[DFT (r2SCAN)] Mn₂Fe₅Al [#166], (0001) surface: surface energy = 2.26 J/m²
[the RPA on parting layers (on PBEsol's orbitals, with r2SCAN+D4's spacing and relaxation)] AlGeSe₃ [#162]: exfoliation energy by the RPA = 15.4 meV/Å²